- YScFe10 (space group Pmmm): r2SCAN EFG V$_{zz}$ (Y) 7.33 ×10²¹ V/m², η$_{Q}$(Y) 0.04, EFG V$_{zz}$ (Sc) 4.02 ×10²¹ V/m², η$_{Q}$(Sc) 0.06, unsigned quadrupole coupling constant (QCC) of Sc 21.4 MHz, highest NQR transition frequency for Sc 4.58 MHz